Crystal & Case & Theory & Remark & Distance from the Sn solute to the nearest Al atom [Å] & Distance from the Sn solute to the nearest Cu atom [Å] & Distance from the Sn solute to the nearest Ti atom [Å] & Distance from the Sn solute to the nearest N atom [Å] & Sn solute Voronoi volume [Å3] \\
\hline
Sn substituting for Cu at the coincidence interface of Al-terminated θ-CuAl2(001) with TiN(001) & most stable site, one solute atom per 0.72 nm², matched at 1:4 surface cells, rotated by 0°, TiN strained by 0.3% and 0.3% & r2SCAN & an idealized interface, with no sites tried inside the TiN & 2.56 & 2.83 & 2.85 & 3.15 & 18.1 \\